{"formula": "Fe3CoNi2", "sg": "Pmmm", "xc": "PBE", "volume [Å3/atom]": 11.3}
{"formula": "monoclinic lithium zirconium oxide", "sg": "C2/c, monoclinic", "case": "(001) biaxial strain, ε = +0.5%", "xc": "MACE-MPA-0 (machine-learned potential)", "volume [Å3/atom]": 10.6}
{"formula": "Mn3Cu2O5", "sg": "R-3m", "xc": "MACE-MPA-0 (machine-learned potential)", "volume [Å3/atom]": 10.7}
{"formula": "YBiTe3", "sg": "R3m", "case": "+1.6% biaxial strain in the (0001) plane", "xc": "PBE+D3(BJ)", "volume [Å3/atom]": 33.8}
{"formula": "MgZnSe2", "sg": "P4/mmm", "xc": "PBEsol", "volume [Å3/atom]": 19.3}
{"formula": "strontium zirconium niobium oxide (Sr3Zr2NbO9)", "sg": "P-3m1, trigonal", "case": "[11-20] axis strained uniaxially by +1.5%", "xc": "PBE", "volume [Å3/atom]": 14.2}
{"formula": "Y-Au compound YAu2", "sg": "I4/mmm, tetragonal", "xc": "PBE", "volume [Å3/atom]": 21.3}
{"formula": "SrTi2HfO6", "sg": "P4/mmm", "xc": "PBEsol", "volume [Å3/atom]": 11.3}